Simulation summary

CoCuPt4Ru2 in C222 was studied in PBEsol+DMFT, where its largest lasting magnetic moment of any d shell in the paramagnetic regime equals 0.888 μB, its max. instantaneous d moment equals 1.674 μB and its quasiparticle mass enhancement factor m*/mb equals 1.588. Within PBEsol+DMFT, 1:2 ordered perovskite barium cobalt niobate is found to have a largest lasting magnetic moment of any d shell in the paramagnetic regime of 2.850 μB and a max. instantaneous d moment of 2.883 μB. Within PBEsol+DMFT, orthorhombic bismuth ferrite (at 2 GPa) (remark: not the ground state) is found to have a largest lasting magnetic moment of any d shell in the paramagnetic regime of 4.691 μB and a max. instantaneous d moment of 4.719 μB. Within PBEsol+DMFT, AuCuPd6 in P4/mmm is found to have a largest lasting magnetic moment of any d shell in the paramagnetic regime of 0.122 μB, a max. instantaneous d moment of 0.704 μB and a quasiparticle mass enhancement factor m*/mb of 1.176. Al4CoPtRh2 in R-3m (+2% biaxial strain in the (0001) plane, other dimensions held) was studied in PBEsol+DMFT, where its largest lasting magnetic moment of any d shell in the paramagnetic regime equals 0.662 μB, its max. instantaneous d moment equals 1.439 μB and its quasiparticle mass enhancement factor m*/mb equals 1.729. Ti3Ru4Zn in R-3m was studied in PBEsol+DMFT, where its largest lasting magnetic moment of any d shell in the paramagnetic regime equals 0.074 μB, its max. instantaneous d moment equals 1.556 μB and its quasiparticle mass enhancement factor m*/mb equals 1.117. Within PBEsol+DMFT, F3FeH6O3 in R3m (remark: not the ground state) is found to have a largest lasting magnetic moment of any d shell in the paramagnetic regime of 4.774 μB and a max. instantaneous d moment of 4.795 μB. Ag9NiTa2 in P4/mmm was studied in PBEsol+DMFT, where its largest lasting magnetic moment of any d shell in the paramagnetic regime equals 0.629 μB, its max. instantaneous d moment equals 1.008 μB and its quasiparticle mass enhancement factor m*/mb equals 1.119. Within PBEsol+DMFT, LuNi4Ga2Al in R-3m is found to have a largest lasting magnetic moment of any d shell in the paramagnetic regime of 0.047 μB, a max. instantaneous d moment of 0.970 μB and a quasiparticle mass enhancement factor m*/mb of 1.179. BiMoN3 in Ama2 (-2% uniaxial strain along [100]) was studied in PBEsol+DMFT, where its largest lasting magnetic moment of any d shell in the paramagnetic regime equals 0.019 μB and its max. instantaneous d moment equals 1.645 μB. Within PBEsol+DMFT, ferberite (iron tungstate) is found to have a largest lasting magnetic moment of any d shell in the paramagnetic regime of 3.786 μB and a max. instantaneous d moment of 3.820 μB. Within PBEsol+DMFT, Al6Co5Pd in Cmmm is found to have a largest lasting magnetic moment of any d shell in the paramagnetic regime of 0.277 μB, a max. instantaneous d moment of 1.343 μB and a quasiparticle mass enhancement factor m*/mb of 1.519. Mo3S4Se2 in Cm (+1.5% biaxial strain in the (001) plane) was studied in PBEsol+DMFT, where its largest lasting magnetic moment of any d shell in the paramagnetic regime equals 0.014 μB and its max. instantaneous d moment equals 1.735 μB. Within PBEsol+DMFT, CrRhPtPd in P4mm (+3% biaxial strain in the (100) plane) is found to have a largest lasting magnetic moment of any d shell in the paramagnetic regime of 2.020 μB and a max. instantaneous d moment of 2.836 μB. Within PBEsol+DMFT, Ge2MnTe4 in R-3m is found to have a largest lasting magnetic moment of any d shell in the paramagnetic regime of 3.609 μB and a max. instantaneous d moment of 3.758 μB. S3Se2TeTi3 in P3m1 (on the lattice of Mo3S3Se2Te) was studied in PBEsol+DMFT, where its largest lasting magnetic moment of any d shell in the paramagnetic regime equals 0.260 μB, its max. instantaneous d moment equals 1.571 μB and its quasiparticle mass enhancement factor m*/mb equals 1.136.